Simulation summary

According to r2SCAN, an O atom (bonded to 1 Ga and 2 Zn; 3.73 Å from the defect) at an O vacancy with one H 2.0 Å away (charge -1; as H on metal; the missing O was bonded to 3 Ga; the metals nearest to the vacant site are Ga at 1.2 Å, Ga at 1.5 Å, Ga at 2.9 Å, Ga at 3.3 Å and Ga at 3.5 Å) in a-GaZnO (Ga:Zn = 5:1) (remark: such values missed their lab check; a learned potential made the glass; metals trap two of the electrons; includes a lasting rearrangement of the glass) has an electric quadrupole coupling constant C_Q of the O-17 nucleus of 4.21 MHz and a quadrupolar asymmetry parameter ηQ of 0.38.

According to r2SCAN+rVV10, Al/Au(111) (single adatom, B step, triangular microfacet) (remark: this method missed its lab check on metal adatoms; the adatom is metastable, as it's lower once it enters or rearranges the surface) has an adsorption energy of the adatom attached to the step from the lower terrace, free-atom reference (negative = bound) of -4.475 eV.

At the rev-vdW-DF2//r2SCAN+rVV10 level, the reaction O-H* + AlMe2(OiPr) → O-AlMe(OiPr)* + CH4 (first ligand exchange) on hydroxylated monoclinic HfO2(-111), with 2.3 terminal OH, 2.3 bridging OH and 2.3 H2O per nm² (1.31 nm² cell) (remark: r2SCAN+rVV10 missed its lab check on barriers; other bonds change too) shows an activation energy with respect to the adsorbed reactant of 0.60 eV.

At the r2SCAN+rVV10 level, antipolar o-Hf0.5Zr0.5O2 (Pbca) with 3.12% Sr cation substitution compensated by 1.56% vacancies on the O sublattice (epitaxial constraint: polar phase (111), biaxial strain -1%, orientation of lowest energy for this phase, 1 SQS, Zr16Hf15SrO63) (remark: not checked against measurements) shows a shortest lattice parameter of the pseudocubic cell of 5.011 Å, an intermediate-length cell edge in the pseudocubic setting of 5.077 Å and a length of the longest pseudocubic cell edge of 5.236 Å.

According to r2SCAN ΔSCF, Be on Ga's site next to a vacancy of O in β-Ga2O3 in C2/m (charge +1, on the O site with 3 Ga at 1.84 to 1.94 Å and the Ga site with 4 O at 1.84 to 1.87 Å, atom: Ga with 5 O at 1.89 to 2.02 Å, 2.2 Å from the defect) (remark: such values missed their lab check, which had only other elements) has a Ga 2p binding energy shift with respect to the corresponding site in the pristine bulk of 0.86 eV, a Ga 2p binding energy minus its site-averaged value in the defect-free lattice of 0.82 eV, a Ga 2p initial-state CLS vs. the equivalent site in defect-free bulk of 0.93 eV and a final-state term of the Ga 2p CLS (referenced to the equivalent site in the defect-free bulk) of -0.07 eV.

According to HSE06, nitrogen replacing oxygen in bixbyite indium oxide (charge +2, spin 1/2, about C1 symmetry, nucleus: In with 5 O at 2.09 to 2.21 Å and 1 N at 2.32 Å, 2.32 Å from the atom with the most spin) (remark: the isotropic part lacks core polarization) has a ¹¹⁵In HFC tensor principal value closest to zero of -193 MHz, an intermediate-magnitude principal value of the ¹¹⁵In hyperfine tensor of -228 MHz and a largest-magnitude principal value of the ¹¹⁵In hyperfine tensor of -236 MHz.

According to r2SCAN, NiSi2 (fluorite, C1), Σ11 (113)[1-10] symmetric tilt GB, Co on Ni site (solute concentration at the boundary of 1 atom/0.72 nm²) (remark: not checked against measurements; the cut leaves faces that lie above the crystal's plain ones) has a ΔW_sep per solute atom (Rice-Wang), solute at the most stable site of either fracture surface, negative for embrittlement of 0.09 eV, a change in work of separation per area, solute in the most favourable surface site on either side of the fracture of 0.02 J m⁻² and an energy to transfer the solute from a substitutional site in bulk NiSi2 to its most stable site on either fracture surface of 0.32 eV.

According to LAK on r2SCAN geometries, an In atom (bonded to 5 O; to 6 O without the defect; 2.80 Å from the defect) at an O vacancy (charge +2; the missing O was bonded to 2 In, 1 Ga and 1 Zn; nearest metals Ga at 1.6 Å, Zn at 2.1 Å, In at 2.6 Å, In at 2.8 Å and Zn at 3.4 Å) in amorphous In-Ga-Zn oxide (In:Ga:Zn = 2:1:2) (remark: such values missed their lab check, which had only other elements; a learned potential made the glass; the sign means little, as η is near 1) has a C_Q (e²qQ/h) of ¹¹⁵In of -255 MHz.

At the B2GP-PLYP-D3(BJ)//ωB97X-D3(BJ) level, the gas-phase dissociative ionization e⁻ + CrO2Et2 → CrO2Et⁺ + C2H5 + 2 e⁻ (remark: not checked against measurements) shows a thermochemical onset at 0 K of 10.78 eV.

According to LAK ΔSCF on r2SCAN geometries, an O atom (neighbours Ga at 1.93 Å (which has 4 O), Ga at 1.94 Å (4 O), Zn at 2.03 Å (4 O), Ga at 2.09 Å (5 O); 3.52 Å from the defect) at an O vacancy holding one H (charge +1; as H on metal; the missing O was bonded to 3 Ga; nearest metals Ga at 1.6 Å, Ga at 2.7 Å, Ga at 3.2 Å, Ga at 3.4 Å and Zn at 3.4 Å) in a-GaZnO (Ga:Zn = 2:1) (remark: not checked against measurements; a learned potential made the glass; without the cell's charged background, about 0.2 eV higher per unit of positive charge) has an O 1s core-level binding energy shift relative to the O average in the defect-free film of 0.10 eV.

According to HSE06, interstitial molybdenum in tetragonal tin monoxide (remark: an unsure finite-size correction; a lower state may be missing; less sure for a partly filled d or f shell; this method missed its lab check) has an Ec − ε(0/+) of 0.02 eV.

According to ωB97X-D3(BJ), the exit-channel complex of the gas-phase silylation Hf(N(CH3)2)4 + Si2H6 ⟶ Hf(N(CH3)2)3(SiH3) + SiH3N(CH3)2 (singlet state) has a length of the Hf–N bond that is cleaved in the reaction of 2.51 Å, a MBO(Hf–N) for the bond broken during the reaction of 0.24, a Si···Si separation for the bond broken by the reaction of 3.94 Å, a Mayer bond index of the scissile Si–Si bond of 0.00, a Hf–Si separation for the bond created by the reaction of 2.73 Å and a Hf–Si Mayer BO (bond made in the reaction) of 0.94.